Formula	Space group	System	Functional	Remark	Result
CoIrCu4In6	C2/m	-	N12	doubtful: it includes the strain energy of another functional's geometry	enthalpy of formation 0.00 eV atom⁻¹
beta-ZnP2	-	Al substitutional on Zn (site 1 of 2), site fraction 1/8	DFT-r2SCAN	-	a-axis length 8.710 Å; b 7.249 Å; c 7.672 Å; average of the 4 shortest interatomic distances from the doping site 2.378 Å; volume change per atom 0.312 %
Sn3Ge9Si2	P1	neutral Ge vacancy (site 8 of 9), 28-atom cell	DFT-r2SCAN	-	mean outward displacement of first-shell atoms from the defect site -0.403 Å; maximum host-atom displacement 0.841 Å
HfIrAl5	No. 123	Nb substitutional on Hf, site fraction 1/4	HISS	-	density of states within about 0.4 eV of the Fermi energy 0.276 states/eV per atom
Ag5Al3	No. 8	neutral Al vacancy (next to 8 Ag and 4 Al), 32-atom cell, Ag-rich growth conditions	DFT-PBEsol	-	E_form 0.68 eV
La2Ir	P-3m1	(10-10) surface, 10.9 Å film	DFT-PBEsol	-	density of states within about 0.2 eV of the Fermi energy 0.993 states/eV per atom
LuO2	C2/m	-	DFT-r2SCAN	-	a-axis length 6.762 Å; b 3.577 Å; c 6.035 Å
Mg3Au2Zn2	No. 65	neutral Au vacancy, 28-atom supercell, referenced to the pure elements	PET-OMat-S (machine-learned potential)	-	E_form 1.46 eV